gaseous MgCp(iPr), name: (cyclopentadienyl)(isopropyl)magnesium
functional: ωB97M-V//ωB97X-D3(BJ)
remark: the ion is at best metastable
Mg 3s contribution to the orbital occupied by the extra electron at the optimized anion geometry: 43 %
C 2p contribution to the orbital occupied by the extra electron at the optimized anion geometry: 9 %
C 2s contribution to the orbital occupied by the extra electron at the optimized anion geometry: 5 %
fraction of the relaxed anion's excess-electron orbital outside the occupied free-atom shells: 42 %
excess-electron orbital RMS radius (optimised anion): 3.2 Å